## BaAuSn intermetallic [Pnma, no. 62]
HSE06 results
computed band-gap energy: 0.00 eV

## Ni6CuAu intermetallic [P2/m, no. 10], (1+1) SL
PBEsol+DMFT results
computed band-gap energy: 0.00 eV